Computed values

With r2SCAN+D3(BJ), we obtain for Pt₃S₃TeSe₂ (space group Cm, monoclinic) a K_0 of 47 GPa. Calculations on a neutral native scandium interstitial (Scᵢ) in ScAsTe (space group P4/nmm, tetragonal) (supercell size: 24 atoms, reference: pure elements) with DFT (PBEsol) (remark: doubtful) yield a ΔE_f of 0.30 eV. With PET-MAD-S 1.6 (machine-learned potential), we obtain for W₃Nb₄ (space group Fmmm, orthorhombic) a volume per atom of 17.2 Å^3/atom. Calculations on the (010) surface of FrSeO2F (space group P21/m) (9.9 Å film) with DFT (PBEsol) yield a valence band maximum below the vacuum level of 6.57 eV. Calculations on a neutral arsenic vacancy defect (v(As)) (site 3 of 5) in Al₃In₃As₅Sb (space group P3m1, trigonal) (simulation box of 36 atoms) with DFT (PBEsol) (remark: doubtful: the moment doesn't fit the electron count, so bands are partly filled on this k-mesh) yield a total magnetic moment per cell of 0.810 μ_B and a largest on-site spin moment of 0.078 μ_B. Calculations on F substituting for B in AlB2-type ScB2 (space group P6/mmm) (1 in 16) with mBEEF (remark: doubtful: it includes the strain energy of another functional's geometry) yield an energy of substitution of -0.12 eV. With r2SCAN+SOC, we obtain for Pb₂Tl₂Se₃(110) surface (space group C2/m, monoclinic) (film 4.1 angstroms in thickness) (remark: doubtful: it includes the strain energy of another functional's geometry) a surface energy of 0.23 J/m2. Calculations on GaYF₆ (space group Fm3̄m, cubic) with r2SCAN+D3(BJ)-ATM yield a volume per atom of 16.6 Å^3/atom.